DFT results

Task: estimate the a learned potential, on a structure that it relaxed and DFT didn't result for Hf4C3N [R-3m] (partner: sapphire(0001)).
Answer: MLIP work of adhesion to sapphire(0001) (MLIP-relaxed, not DFT-relaxed) 1.23 J m-2